Al incorporated on the Zn sublattice in B4 zinc oxide (charge +1, atom: Zn with 4 O at 1.95 to 2.05 Å, 3.2 Å from the defect) was studied in r²SCAN, where its Bader charge of Zn (ground state) equals 1.28 e and its change in the Bader charge of Zn (from the perfect crystal) equals 0.01 e.